First-principles data

HSE06 predicts that the (100) surface of SnSi2Ge3 (space group I-4m2) (6.1 Å film, hydrogen-capped) has a theoretical smallest direct gap of 1.745 eV.